[r2SCAN+SOC] monoclinic ZnSnSbP (space group Cc) (remark: The undoped crystal's own electrons and holes change the coefficient by 10 μV/K or more up to 10¹⁸ per cm³ at 600 K and up to 10¹⁹ at 900 K, and the second set's often at heavier doping and lower temperature too. Those values hang on the gap, and on giving electrons and holes the same relaxation time. r2SCAN usually makes a gap too narrow. HSE06 gives these bands a gap of 0.91 eV): undoped electrical conductivity over relaxation time along the best-conducting direction at 300 K = 5.1e-05 ×10¹⁸ per Ω m s, undoped electrical conductivity over relaxation time along the best-conducting direction at 600 K = 0.031 ×10¹⁸ per Ω m s, undoped electrical conductivity over relaxation time along the best-conducting direction at 900 K = 0.37 ×10¹⁸ per Ω m s, undoped σ/τ along the second-best conducting axis at 300 K = 2.5e-05 ×10¹⁸ per Ω m s, undoped σ/τ along the second-best conducting axis at 600 K = 0.016 ×10¹⁸ per Ω m s, undoped σ/τ along the second-best conducting axis at 900 K = 0.20 ×10¹⁸ per Ω m s
[HSE06+SOC] tetragonal Ag2CuTaTe4 (space group P-42m): undoped electrical conductivity over relaxation time along the a axis at 900 K = 0.00036 ×10¹⁸ per Ω m s, c-axis electrical conductivity per relaxation time σ/τ of the undoped material at 900 K = 0.00025 ×10¹⁸ per Ω m s